- GeSnN2 in No. 166, under 7.5 GPa: DFT (PBE) average volume per atom 12.6 Å^3/atom
- spinel ZnIn2O4 in Fd-3m: DFT-LDA ρ 6.897 g/cc, mean distance to the closest neighbouring atom 2.044 angstrom, unit-cell edge length a 8.843 angstrom, mean distance d_avg of the 6 nearest atoms from the In site 2.165 angstrom
- Zn2SeS in No. 115, +2% (001) biaxial strain: Stillinger-Weber (force field) (remark: without LO-TO splitting) top zone-centre optical mode 432 cm⁻¹
- hexagonal-diamond Ge in No. 194, +1.2% shear deformation between [11-20] and [0001]: DFT (PBE) softest optical mode frequency at q = 0 (negative if unstable) 52.09 cm⁻¹
- Mg2CaHgO4 in R3m, at 20 GPa: PBE+D3(BJ) average volume per atom 10.4 Å^3/atom
- Cr2Si in P-3m1, -1.6% biaxial strain in the (11-20) plane: PET-OMat-S (machine-learned potential) E(ε) − E(0) 5.646 meV atom⁻¹, average in-plane normal stress (+ tensile, − compressive) -4.976 GPa
- Hf3ZrO8 in Pmm2, at 4 GPa: MACE-MPA-0+D3(BJ) (machine-learned potential) average volume per atom 10.9 Å^3/atom
- SiC in No. 194: PBE+D3(BJ) electron band mass 0.42 m₀; vs lab value: SiC (phase not stated): electron mass 0.6 m_e (mean value)
- indium aluminum nitride (In4AlN5) in No. 12, (001) plane strained biaxially by +2%, remaining dimensions unchanged: PBE+D3 (remark: doubtful: the gap is so narrow that the bands may be inverted) hole effective mass (harmonic mean over directions) 0.628 m₀
- niobium tantalum carbide (NbTaC2) in No. 123: DFT-LDA (remark: doubtful: it includes the strain energy of another functional's geometry) heat of formation -0.66 eV/atom
- molybdenum manganese iron boride (Mo4MnFeB4) in No. 83: DFT (PBEsol) average DOS within approximately ±0.2 eV of the Fermi level 0.474 states/eV per atom, near-E_F spin polarization -15.79 %, maximum site-projected spin moment 1.812 μ_B
- Hf2Si6C5Ge3 in P3m1: DFT (PBE) calculated E_g 0.00 eV